{"formula": "PtSiSb", "sg": "Pbca, no. 61", "case": "T/K = 300", "xc": "r2SCAN", "cubic forces at classical thermal displacements percent of harmonic": 15, "four phonon percent of heat carrying phonons scattering": 3, "tunnelling percent of conductivity": 1}
{"formula": "NdZnAsO", "sg": "P4/nmm, no. 129", "case": "T/K = 600", "xc": "r2SCAN", "cubic forces at classical thermal displacements percent of harmonic": 26, "four phonon percent of heat carrying phonons scattering": 15, "tunnelling percent of conductivity": 6}